Task: estimate the DD-RSH-CAM result for interstitial W in diamond-cubic Ge in Fd-3m.
Answer: distance between W and its nearest neighbor Ge in the +1 charge state 2.48 Å and distance between W and its nearest neighbor Ge in the 0 charge state 2.45 Å